{"compound": "amorphous Al2O3 with 7.2 OH per nm²", "system": "tricarbonyl(cycloheptatriene)molybdenum adsorbed on a full inhibitor layer of aniline (bound by aniline + OH* → C6H6N* + H2O; 4.5 per nm²), less one molecule per cell,, 1.11 nm² cell, gas at 10 Pa", "method": "transition-state theory on rev-vdW-DF2//r2SCAN+rVV10", "remark": "not checked against measurements; one patch of a glass that a learned potential made; the slab has a lower form; with estimated vibrations", "log10 θ_mol,eq (fractional, non-reactive) at 250 °C": -9.0}
{"compound": "a-Si3N4 with 4.3 NH2/nm² and 4.3 NH/nm²", "system": "tricarbonyl(2,3-dimethylbutadiene)ruthenium adsorbed on a full inhibitor layer of acetic acid (bound by AcOH + NH2* → C2H3O2* + NH3; 4.3 per nm²), less one molecule per cell,, at a gas pressure of 10 Pa, in a 1.16 nm² simulation cell", "method": "transition-state theory on ωB97M-V//r2SCAN+rVV10", "remark": "not checked against measurements; one patch of a glass that a learned potential made; the slab has a lower form; with estimated vibrations", "log10 θ_mol,eq (fractional, non-reactive) at 250 °C": -7.5}
{"compound": "a-SiO2 with a surface OH coverage of 4.1 per nm²", "system": "tricarbonyl(cycloheptatriene)molybdenum adsorbed on a full inhibitor layer of acetic acid (bound by AcOH + OH* → C2H3O2* + H2O; 3.4 per nm²), less one molecule per cell,, at a gas pressure of 10 Pa, in a 1.45 nm² simulation cell", "method": "transition-state theory on ωB97M-V//r2SCAN+rVV10", "remark": "not checked against measurements; one patch of a glass that a learned potential made; the slab has a lower form; with estimated vibrations", "log10 θ_mol,eq (fractional, non-reactive) at 250 °C": -6.9}
{"compound": "bare Mo(110)", "system": "tetrakis(tert-butoxo)hafnium adsorbed, 1.54 nm² cell, gas at 10 Pa", "method": "transition-state theory on rev-vdW-DF2//r2SCAN+rVV10", "remark": "this method missed its lab check on desorption", "log10 θ_mol,eq (fractional, non-reactive) at 250 °C": 0.0}